Simulation summary

Zr$_5$Pb$_3$P (P6$_3$/mcm), neutral vacancy on the Pb sublattice, periodic cell with 36 atoms by EV93 -> electronic DOS in a window of about ±0.4 eV centered on the Fermi energy 0.645 states/eV per atom
Mo$_4$C$_3$ (R3m), neutral vacancy on the Mo sublattice (site 2 of 4), periodic cell with 28 atoms by r2SCAN+SOC (remark: doubtful: the average over energy may be far from the value at the Fermi level itself, and can even change the other way) -> electronic DOS in a window of about ±0.4 eV centered on the Fermi energy 0.447 states/eV per atom
PuCl$_3$ (P6$_3$/m) by mTASK (remark: doubtful) -> electronic DOS in a window of about ±0.4 eV centered on the Fermi energy 0.851 states/eV per atom, spin polarization around the Fermi energy 100 %
NaCd4As3 (R-3m), Mg substituting for Cd (3-fold site), 1 in 16 by hybrid DFT (HSE06) -> electronic DOS in a window of about ±0.4 eV centered on the Fermi energy 0.033 states/eV per atom
Zr$_4$Ta$_2$C$_5$ (C2/m), S substitutional on C (site 2 of 3), substitution level 1/15 by DFT (PBEsol) -> electronic DOS in a window of about ±0.4 eV centered on the Fermi energy 0.296 states/eV per atom
rock-salt InTe, Sb substitutional on In, 12.5% Sb substitution by AM05 (remark: doubtful: the k-mesh, or the interpolation on it, may be too coarse) -> electronic DOS in a window of about ±0.4 eV centered on the Fermi energy 0.453 states/eV per atom
Y$_4$RhAl (F$\bar{4}$3m) by MS0 -> electronic DOS in a window of about ±0.4 eV centered on the Fermi energy 0.759 states/eV per atom
IrPt$_3$Sb$_8$ (R$\bar{3}$), neutral He interstitial, periodic cell with 24 atoms by rMS-RPBEl -> electronic DOS in a window of about ±0.4 eV centered on the Fermi energy 0.362 states/eV per atom
YbNi$_2$Ge$_2$ (I4/mmm), neutral B interstitial, periodic cell with 25 atoms by hybrid DFT (HSE06) -> electronic DOS in a window of about ±0.4 eV centered on the Fermi energy 0.452 states/eV per atom
Ti6O (C2/m), C substituting for O, 1 in 4 by DFT (PBEsol) -> electronic DOS in a window of about ±0.4 eV centered on the Fermi energy 0.925 states/eV per atom
TiCr$_2$ (Fd$\bar{3}$m) by v2-sregTM -> electronic DOS in a window of about ±0.4 eV centered on the Fermi energy 0.656 states/eV per atom
Co5Al3 (Cmmm) by SOGGA11 -> electronic DOS in a window of about ±0.4 eV centered on the Fermi energy 0.949 states/eV per atom, spin polarization around the Fermi energy -36.45 %, largest local magnetic moment (spin contribution) 1.456 Bohr magnetons
Ti$_5$Ta$_5$Si$_6$ (Amm2), neutral Ti-on-Ta antisite defect (next to 5 Si, 4 Ta and 6 Ti), periodic cell with 32 atoms by DFT (PBEsol) -> electronic DOS in a window of about ±0.4 eV centered on the Fermi energy 0.733 states/eV per atom
Mg3ZrPt2 (Pmc21), neutral Mg vacancy (next to 8 Mg, 5 Pt and 2 Zr), 24-atom cell by DFT (PBEsol) -> electronic DOS in a window of about ±0.4 eV centered on the Fermi energy 0.536 states/eV per atom
Zr$_3$SSe$_3$Te$_2$ (P3m1) by rMS-RPBEl -> electronic DOS in a window of about ±0.4 eV centered on the Fermi energy 0.228 states/eV per atom
HfZrV$_4$ (F$\bar{4}$3m), neutral vacancy on the Hf sublattice, periodic cell with 24 atoms by optB88-vdW -> electronic DOS in a window of about ±0.4 eV centered on the Fermi energy 1.428 states/eV per atom